Computed values

formula, symmetry, system, theory, remark, result, lab value
Cs₂KOI, "P4/mmm, #123", -, vdW-DF3-opt1, without LO-TO splitting, top zone-centre optical mode 203 cm⁻¹, -
Mn₄HgSeTe₄, "I-4, #82", lattice parameters set to Cd₄HgSeTe₄ values, HSE, -, total magnetic moment per atom 2.00 μ_B/atom, -
La₂RhPtGa₆, "Amm2, #38", -, PET-OMAD-S (machine-learned potential), -, ΔH_f -0.78 eV per atom, -
wurtzite BeO, P63mc, -1% biaxial strain in the (10-10) plane, MN12-SX, -, calculated direct band gap 9.740 eV, "unstrained BeO (wurtzite, P63mc): band gap = 10.63 eV (77 K, direct)"
Na₂TiO₃, "C2/c, #15", -, HSE, -, calculated VBM–CBM gap 5.40 eV, -
TlCdInI₅Br, "P1, #1", -, optB88-vdW, -, atomic volume 40.3 Å³/atom, -
FeNi2Cu, P4/mmm, -, r²SCAN+rVV10, -, atomic volume 10.9 Å³/atom, -
manganese metasilicate, "Pmma, #51", -, rVV10, not the ground state, Voigt–Reuss–Hill shear modulus 24.35 GPa; E_Hill 64.69 GPa; largest single-site spin moment (m_max) 4.181 μ_B; Hill-averaged Poisson ratio 0.328, -